Simulation summary

CdOHF (No. 164) by HSE06+D3 -> energy of formation -1.50 eV/atom
bismuth oxide Bi13O20 (No. 197) by HSE06 -> energy of formation -1.06 eV/atom
strontium tantalum oxide Sr7Ta2O12 (No. 13) by r2SCANh -> energy of formation -3.19 eV/atom
sodium scandium indium sulfide Na2ScInS4 (No. 10) by r2SCAN+rVV10 -> energy of formation -1.56 eV/atom
iridium indium tin boride Ir6InSn2B3 (No. 189) by r²SCAN -> energy of formation -0.27 eV/atom
gold gallium sulfide AuGaS2 (No. 72) by r2SCAN+rVV10 -> energy of formation -0.54 eV/atom
calcium tin chloride CaSn2Cl6 (No. 136) by r2SCAN+rVV10 -> energy of formation -1.69 eV/atom
lanthanum praseodymium fluoride LaPrF6 (No. 150) by r2SCAN+rVV10 -> energy of formation -4.52 eV/atom
Ti6AgHg intermetallic (No. 200) by r2SCAN+rVV10 -> energy of formation -0.07 eV/atom
BeTiN2 (P3m1) by r2SCANh -> energy of formation -1.46 eV/atom
Y2OS2 (No. 62) by r²SCAN -> energy of formation -2.86 eV/atom
cesium lanthanum nickel germanide CsLa5Ni12Ge12 (No. 123) by r²SCAN -> energy of formation -0.56 eV/atom